Simulation summary

Crystal  Space group  Functional  Remark  Softest optical mode frequency at q = 0 (negative if unstable) [cm^-1]
AuAg2In  P-3m1  PET-OMat-S (machine-learned potential)  -  51.04
Sc3Cu4Si2  P-62m  MACE-MPA-0 (machine-learned potential)  -  115.9
Fe3Pt4Ni2  C2/m  DFT-PBEsol  -  83.79
FrMnBr3  P63/mmc  DFT-PBEsol  not the ground state  27.12
FeCo4Ni4  I4/mmm  DFT-PBEsol  -  183.3
ScVFe2  P4/mmm  PET-OMat-S (machine-learned potential)  -  130.3
Sr2InAs2  Cmc21  DFT-PBEsol  -  35.91
Sc2HfNiCu2Al3  Amm2  DFT-PBEsol  -  122.7